Compound, Symmetry, System, Functional, Result
orthorhombic Cu3 Sn1, "Cmcm, #63", "(110) surface, terminated by Cu over Cu, Sn, Cu and Sn and, on the other side, terminated by Cu over Cu, Cu, Cu, Sn, Cu and Sn", r²SCAN, surface energy averaged over both terminations 1.10 J/m^2; average tensile surface stress (τ_11 + τ_22)/2 1.5 N/m
Ag2Al2Se3S, C2, "(110) surface, ending in S over Al and, on the other side, ending in Ag over Se", r²SCAN, surface energy averaged over both terminations 0.44 J/m^2; filled surface-state level above E_v 0.18 eV; average tensile surface stress (τ_11 + τ_22)/2 -0.1 N/m
hexagonal ZrRuAs, -, "(10-10) surface, terminated by a half-occupied layer of Ru over As and, on the other side, terminated by a half-occupied layer of Ru over ZrRuAs", r²SCAN, surface energy averaged over both terminations 1.90 J/m^2; average tensile surface stress (τ_11 + τ_22)/2 3.3 N/m
K2Mn3S4, P2/c, "(100) surface, ending in half a plane of K over 2 S", r²SCAN, surface energy averaged over both terminations 0.32 J/m^2; average tensile surface stress (τ_11 + τ_22)/2 -0.3 N/m
hexagonal Sn1 Ti2, "P63/mmc, #194", "(0001) surface, terminated by TiSn over Ti and, on the other side, terminated by Ti over TiSn", r²SCAN, surface energy averaged over both terminations 1.64 J/m^2; average tensile surface stress (τ_11 + τ_22)/2 1.3 N/m
monoclinic Fe1 Mn2 N8 Sr8, "C2/m, #12", "(100) surface, terminated by a half-occupied layer of Sr over N and Sr and, on the other side, terminated by a half-occupied layer of Sr over SrN", r²SCAN, surface energy averaged over both terminations 0.93 J/m^2; average tensile surface stress (τ_11 + τ_22)/2 0.5 N/m
hexagonal ZrO, -, "(11-20) surface, terminated by 2 O over O and, on the other side, terminated by 3 Zr over O", r²SCAN, surface energy averaged over both terminations 1.77 J/m^2; average tensile surface stress (τ_11 + τ_22)/2 3.5 N/m
rhombohedral Mg1 Y3 Zn4, "R-3m, #166", "(0001) surface, terminated by Mg over Zn and, on the other side, terminated by Zn over Y", r²SCAN, surface energy averaged over both terminations 1.23 J/m^2; average tensile surface stress (τ_11 + τ_22)/2 -0.2 N/m